Calculated properties

Calculations on the (100) facet of YSc2N3 [P2_1/m, no. 11] (5.6 Å film) with HSE06 hybrid DFT yield an electron affinity of 2.60 eV.
Calculations on the (100) surface of SnPtO4 [Cmmm] (6.5 Å film) with r2SCAN meta-GGA yield an electron affinity of 6.16 eV.
Calculations on the (110) surface of Sr2Zr3O8 [C2/m] (16.9 Å film) with HSE06 hybrid DFT yield an electron affinity of 1.29 eV.
Calculations on the (010) facet of VGaO3 [Cmcm, no. 63] (6.0 Å film) with r2SCAN meta-GGA (remark: not the ground state) yield an electron affinity of 3.95 eV.
Calculations on a two-dimensional crystal of Hf2STe3 [C2/m, no. 12] (2 layers) with HSE12 (remark: doubtful) yield an electron affinity of 4.66 eV.
Calculations on the (100) facet of Cd3Hg2S4Se [I-4m2, no. 119] (4.2 Å film) with r2SCAN meta-GGA yield an electron affinity of 3.98 eV.
With LAK, we obtain for the (100) facet of MgZn2S3 [Cmc2_1, no. 36] (11.6 Å film) an electron affinity of 3.16 eV.
Calculations on the (001) facet of FeSeS [P2_13, no. 198] (8.3 Å film) with DFT-LDA yield an electron affinity of 4.79 eV.